First-principles data

Q: What does r²SCAN+rVV10 give for Mg4SnTe5 (Imm2) (remark: doubtful: it includes the strain energy of another functional's geometry)?
A: The enthalpy of formation is -0.79 eV per atom.

Task: estimate the GAM result for the Ag2CdGeSe3Te(010) surface (Cm) (12.6 Å film).
Answer: ionization potential (IP) 5.46 eV